Calculated properties

La₄GeZrO₁₀ in Amm2 by HSE06 → onset of strong absorption (10 per μm) 5.810 eV, reflectance at 589 nm 10.11 %, refractive index at 589 nm 1.933, extinction coefficient at 589 nm 0.000, refractive index at 193 nm 2.504, extinction coefficient at 193 nm 0.306
CaAsO3 in R-3 by HSE06 → onset of strong absorption (10 per μm) 3.168 eV, reflectance at 589 nm 17.34 %, refractive index at 589 nm 2.427, extinction coefficient at 589 nm 0.000, refractive index at 193 nm 1.917, extinction coefficient at 193 nm 0.803
Zr2Pd2InP in I-42d, +2.25% biaxial strain in the (100) plane by WC → onset of strong absorption (10 per μm) 1.136 eV, reflectance at 589 nm 52.47 %, refractive index at 589 nm 4.576, extinction coefficient at 589 nm 2.723, refractive index at 193 nm 1.436, extinction coefficient at 193 nm 2.717
HfSi₃C₄ in Amm2, Imm2 ordering, 42% unlike pairs by GW (G0W0@r2SCAN) → onset of strong absorption (10 per μm) 3.322 eV, reflectance at 589 nm 26.44 %, refractive index at 589 nm 3.117, extinction coefficient at 589 nm 0.000, refractive index at 193 nm 2.800, extinction coefficient at 193 nm 1.945
MgLi₂SiSe₄ in I4̄2m by r²SCAN → onset of strong absorption (10 per μm) 3.765 eV, reflectance at 589 nm 16.07 %, refractive index at 589 nm 2.338, extinction coefficient at 589 nm 0.000, refractive index at 193 nm 2.607, extinction coefficient at 193 nm 1.178
Bi2TeO6 in Cmce, at 3 GPa by PBEsol → onset of strong absorption (10 per μm) 2.641 eV, reflectance at 589 nm 22.20 %, refractive index at 589 nm 2.781, extinction coefficient at 589 nm 0.046, refractive index at 193 nm 2.529, extinction coefficient at 193 nm 1.408
MgTe in P4₂/mnm, under uniaxial strain of +1% in the [100] direction, other dimensions fixed by PBEsol → onset of strong absorption (10 per μm) 3.297 eV, reflectance at 589 nm 21.09 %, refractive index at 589 nm 2.698, extinction coefficient at 589 nm 0.000, refractive index at 193 nm 1.391, extinction coefficient at 193 nm 2.328
tetragonal AgInSe₂, ε_[001] = +1.6%, uniaxial by B1WC → onset of strong absorption (10 per μm) 2.191 eV, reflectance at 589 nm 24.73 %, refractive index at 589 nm 2.910, extinction coefficient at 589 nm 0.420, refractive index at 193 nm 2.340, extinction coefficient at 193 nm 1.498 [lab value: unstrained AgInSe2 (chalcopyrite, I-42d): refractive index = 2.62 (at 10600 nm)]
CsKGe₂Sb₂ in P3m1 by SCAN0 → onset of strong absorption (10 per μm) 2.323 eV, reflectance at 589 nm 32.36 %, refractive index at 589 nm 3.627, extinction coefficient at 589 nm 0.203, refractive index at 193 nm 1.231, extinction coefficient at 193 nm 2.363
Mg₃GeS₂Se₂ in Cmmm by r²SCAN → onset of strong absorption (10 per μm) 2.576 eV, reflectance at 589 nm 29.59 %, refractive index at 589 nm 3.386, extinction coefficient at 589 nm 0.017, refractive index at 193 nm 2.109, extinction coefficient at 193 nm 2.089
ZnTe in P42/mnm, +3% shear strain between [110] and [001] by r²SCAN → onset of strong absorption (10 per μm) 2.923 eV, reflectance at 589 nm 27.54 %, refractive index at 589 nm 3.204, extinction coefficient at 589 nm 0.121, refractive index at 193 nm 1.619, extinction coefficient at 193 nm 2.469 [lab value: unstrained ZnTe (zincblende, F-43m): refractive index = 2.8 (at 1030 nm)]
Ag6Si2O7 in P2/c, +3% uniaxial strain along [010] by mTASK → onset of strong absorption (10 per μm) 2.694 eV, reflectance at 589 nm 15.07 %, refractive index at 589 nm 2.257, extinction coefficient at 589 nm 0.150, refractive index at 193 nm 1.885, extinction coefficient at 193 nm 0.603
InS in Pnnm, +1.12% [010]/[100] shear strain by r²SCAN → onset of strong absorption (10 per μm) 2.308 eV, reflectance at 589 nm 30.49 %, refractive index at 589 nm 3.466, extinction coefficient at 589 nm 0.036, refractive index at 193 nm 1.763, extinction coefficient at 193 nm 1.867
Na2CdBr4 in Cmmm, -2.25% uniaxial strain along [001], other dimensions held by rSCAN → onset of strong absorption (10 per μm) 4.736 eV, reflectance at 589 nm 9.210 %, refractive index at 589 nm 1.871, extinction coefficient at 589 nm 0.000, refractive index at 193 nm 2.336, extinction coefficient at 193 nm 0.439
SrN₆ in P2₁/m, ε_[100] = +1.5%, uniaxial by r²SCAN → onset of strong absorption (10 per μm) 4.749 eV, reflectance at 589 nm 11.63 %, refractive index at 589 nm 2.035, extinction coefficient at 589 nm 0.000, refractive index at 193 nm 1.050, extinction coefficient at 193 nm 2.551
O in Cmcm by DSH → onset of strong absorption (10 per μm) 3.028 eV, reflectance at 589 nm 20.88 %, refractive index at 589 nm 2.683, extinction coefficient at 589 nm 0.000, refractive index at 193 nm 0.000, extinction coefficient at 193 nm 0.145 [lab value: O2 (solid): refractive index = 1.25 (4 K)]